Computed values

r²SCAN gives AuCuSi (F-43m, no. 216) a density of states N(E) averaged over approximately E_F ± 0.2 eV of 0.346 states/eV per atom, an avg. Fermi velocity v_F of 11.61 10⁵ m/s, a Drude ħω_p (rms average over x, y and z) of 8.894 eV and a direction-averaged ρλ of 7.339 10⁻¹⁶ Ω m².

rVV10 gives CdSnSe2 (P4/mmm, no. 123) a density of states N(E) averaged over approximately E_F ± 0.2 eV of 0.199 states/eV per atom and an avg. Fermi velocity v_F of 7.030 10⁵ m/s.

r²SCAN gives Ti3AgN (P63/mmc) a density of states N(E) averaged over approximately E_F ± 0.2 eV of 0.799 states/eV per atom.

r²SCAN gives ScZnGaIn (Pmmm, no. 47) a density of states N(E) averaged over approximately E_F ± 0.2 eV of 0.291 states/eV per atom, an avg. Fermi velocity v_F of 8.333 10⁵ m/s, a Drude ħω_p (rms average over x, y and z) of 5.671 eV and a direction-averaged ρλ of 14.18 10⁻¹⁶ Ω m².

HSE gives Ti4ZrRh (P4/mmm) (on the lattice of Hf4ZrRh) a density of states N(E) averaged over approximately E_F ± 0.2 eV of 0.752 states/eV per atom.

r²SCAN gives A15 V3Ir (-1.5% uniaxial strain parallel to [001]) a density of states N(E) averaged over approximately E_F ± 0.2 eV of 0.521 states/eV per atom, an elastic strain energy of 4.175 meV per atom and a σ (uniaxial, tension positive) of -6.627 GPa.

HSE predicts that Mn2CoGa (P4mm, no. 99) (using the Mn2CoAl cell parameters) (remark: doubtful: it relaxed to a cell whose proportions differ from the given one's by over 8%) has a density of states N(E) averaged over approximately E_F ± 0.2 eV of 0.264 states/eV per atom, a spin polarization near E_F of -14.22 % and a largest single-site spin moment (m_max) of 4.391 μ_B.

GGA-PBEsol gives HfRuRh2B (P4/mmm, no. 123) a density of states N(E) averaged over approximately E_F ± 0.2 eV of 0.570 states/eV per atom, a shear modulus (VRH average) of 129.3 GPa, a polycrystalline Young's modulus (Hill) of 331.4 GPa, a stiffness matrix element C11 of 488.8 GPa, a stiffness matrix element C12 of 131.1 GPa and a stiffness matrix element C13 of 138.4 GPa.

PBEsol+SOC gives Mn3Co (Pmmm) a density of states N(E) averaged over approximately E_F ± 0.2 eV of 1.540 states/eV per atom and a largest single-site spin moment (m_max) of 0.001 μ_B.

DFT-LDA gives HfTiZnIn (P4mm, no. 99) a density of states N(E) averaged over approximately E_F ± 0.2 eV of 0.885 states/eV per atom and an avg. Fermi velocity v_F of 2.754 10⁵ m/s.

HSE predicts that ZrAu3 (I4/mmm, no. 139) has a density of states N(E) averaged over approximately E_F ± 0.2 eV of 0.462 states/eV per atom and an avg. Fermi velocity v_F of 6.298 10⁵ m/s.

SCAN+rVV10 gives Hg2Al (Cmmm) (remark: doubtful: it relaxed to a cell whose proportions differ from the given one's by over 8%) a density of states N(E) averaged over approximately E_F ± 0.2 eV of 0.348 states/eV per atom.

DFT-LDA predicts that HfZr3C (Pm-3m) has a density of states N(E) averaged over approximately E_F ± 0.2 eV of 1.064 states/eV per atom, a shear modulus (VRH average) of 65.58 GPa, a polycrystalline Young's modulus (Hill) of 171.0 GPa, a stiffness matrix element C11 of 236.9 GPa, a stiffness matrix element C12 of 99.30 GPa and a stiffness matrix element C44 of 63.50 GPa.

rVV10 predicts that Sn2S3 (C2/m) (remark: doubtful: it relaxed to a cell whose proportions differ from the given one's by over 8%) has a density of states N(E) averaged over approximately E_F ± 0.2 eV of 0.369 states/eV per atom.

GGA-PBEsol gives ScRhIn5 (P4/mmm, no. 123) a density of states N(E) averaged over approximately E_F ± 0.2 eV of 0.325 states/eV per atom, a shear modulus (VRH average) of 34.60 GPa, a polycrystalline Young's modulus (Hill) of 91.31 GPa, a stiffness matrix element C11 of 138.2 GPa, a stiffness matrix element C12 of 48.03 GPa and a stiffness matrix element C13 of 63.17 GPa.

r²SCAN predicts that ScZrIn6 (P4/mmm, no. 123) has a density of states N(E) averaged over approximately E_F ± 0.2 eV of 0.374 states/eV per atom.

r²SCAN gives ScNiSi (P-62m, no. 189) (using the ScNiAl cell parameters) a density of states N(E) averaged over approximately E_F ± 0.2 eV of 0.350 states/eV per atom.

rSCAN gives rocksalt indium monotelluride (+2.4% (111) biaxial strain) a density of states N(E) averaged over approximately E_F ± 0.2 eV of 0.494 states/eV per atom, an avg. Fermi velocity v_F of 9.115 10⁵ m/s and an average in-plane stress (tensile positive) of 1.448 GPa.

DFT-LDA gives MgPtTe (F-43m) a density of states N(E) averaged over approximately E_F ± 0.2 eV of 0.161 states/eV per atom and an avg. Fermi velocity v_F of 6.469 10⁵ m/s.

r²SCAN+D3(BJ)+SOC gives HfMo2CN2 (I4mm, no. 107) a density of states N(E) averaged over approximately E_F ± 0.2 eV of 0.324 states/eV per atom.

HISS predicts that Os3As2 (P-3m1, no. 164) has a density of states N(E) averaged over approximately E_F ± 0.2 eV of 0.385 states/eV per atom.

HSE gives Pb3Ge5 (Amm2, no. 38) (+0.75% (010) biaxial strain) a density of states N(E) averaged over approximately E_F ± 0.2 eV of 0.131 states/eV per atom, an elastic strain energy of 0.750 meV per atom and an average in-plane stress (tensile positive) of 0.538 GPa.

AM05 gives LaPt2PdSi2 (P-3m1, no. 164) a density of states N(E) averaged over approximately E_F ± 0.2 eV of 0.456 states/eV per atom.

SCAN predicts that Ta2GaB (P6_3/mmc, no. 194) has a density of states N(E) averaged over approximately E_F ± 0.2 eV of 0.202 states/eV per atom.